[PBE+D3(BJ)] ordered AgCl0.25I0.75 (P3m1, No. 156): electron effective mass m* = 0.24 m_e
[SevenNet-0 (machine-learned potential)] Cu2CdO4 (Fd-3m): formation energy from the elements = -0.59 eV/atom
[PBE] Mg3Zn4O7 (R3m, No. 160), (11-20) biaxial strain, ε = +2%: cell volume per atom = 12.6 A^3/atom
[LDA] ordered Ta0.4Nb0.6N (P-6m2, No. 187), +1.6% equibiaxial strain in (0001), other strain components zero (remark: doubtful): density of states within about 0.2 eV of the Fermi energy = 0.092 states/eV per atom